Task: estimate the harmonic transition-state theory on optB88-vdW//rev-vdW-DF2 result for the reaction SiH2I2* → SiHI2* + H* on Mo(111) (remark: the same calculation in rev-vdW-DF2 missed its lab check on barriers; the path may rise further; it probably has a faster way to split; only an estimate, as no saddle converged).
Answer: log10(kf/s⁻¹) at 200 °C 6.7, log10(kf/s⁻¹) at 300 °C 7.8, log10(kf/s⁻¹) at 400 °C 8.5, log10 of the reverse rate constant in s⁻¹ at 300 °C, per site at unit coverages -10.8 and log10 of the fraction of gas-phase collisions with the surface that lead to reaction at 300 °C 0.0

Task: estimate the HSE result for C incorporated on the Al sublattice (CAl) in α-Al2O3 [R-3c] (charge +2, spin 1/2, about C1 symmetry, nucleus: O with 3 Al at 1.86 to 2.02 Å, with the most spin).
Answer: ¹⁷O HFC principal value Aii (lowest in magnitude) 67.4 MHz, ¹⁷O HFC principal value Aii (second largest in magnitude) 67.6 MHz, principal component of A(¹⁷O) with the largest absolute value -290 MHz and core-polarization contribution to the ¹⁷O isotropic hyperfine coupling constant 99.9 MHz

Task: estimate the r²SCAN result for a Ga atom (bonded to 5 O; 2.62 Å from the defect) at interstitial H (charge +1; as a hydroxyl; nearest metals Ga at 2.5 Å, Ga at 2.6 Å, Ga at 2.6 Å, Ga at 3.2 Å and Ga at 3.3 Å) in Ga2O3 (amorphous) (remark: not checked against measurements; a learned potential made the glass; without the cell's charged background, about 0.2 eV higher per unit of positive charge; with the core hole its sign may differ).
Answer: Ga 1s binding energy shift without final-state effects, relative to the Ga average in the defect-free film 0.10 eV and initial-state Ga 1s core-level shift (CLS) from the same atom's binding energy in the pristine structure -0.07 eV

Task: estimate the rev-vdW-DF2 result for CH2C(O)CHCCHCH_ads on rhodium (111).
Answer: net charge of the adsorbed species by Bader analysis -0.83 e, work-function difference between the surface with and without the adsorbate, one adsorbate per 1.01 nm² -0.64 eV and highest adsorbate normal-mode frequency (harmonic approximation) 3067 cm-1